- hexagonal SiC (4H, P6₃mc) with 1.3×10²¹ Cd atoms/cm³ occupying 2.78% of the C positions, periodic array of neutral dopants, site beside 4 Si (hexagonal), at the undoped r2SCAN lattice, site symmetry 3m, no spin-orbit coupling: TASK on r²SCAN geometries (remark: not checked against measurements; another form is close in energy, and other methods may prefer it) calculated mean energy of the Cd p level in the gap (above the valence band edge) 2.16 eV, calculated bottom of the Cd p level in the gap (above the valence band edge) 1.67 eV, calculated top of the Cd p level in the gap (above the valence band edge) 2.86 eV, filling of the Cd p level in the gap 70 %, share on Cd of the Cd p level in the gap 30 %